Computed values

Compound	Space group	Functional	Result
orthorhombic Fe₃N₂	Pbcm, orthorhombic	r²SCAN	nearest neighbours (Fe–N) 1.79 Å
monoclinic Ti₅S₈	C2/m, monoclinic	r²SCAN	nearest neighbours (Ti–S) 2.38 Å
Zr3GeO8	I-42m	r²SCAN	nearest neighbours (Ge–O) 1.78 Å; nearest neighbours (Zr–O) 2.05 Å
tetragonal AgZn₂AlTe₄	I4̄2m, tetragonal	r2SCAN+rVV10	nearest neighbours (Al–Te) 2.62 Å; nearest neighbours (Zn–Te) 2.65 Å; nearest neighbours (Ag–Te) 2.76 Å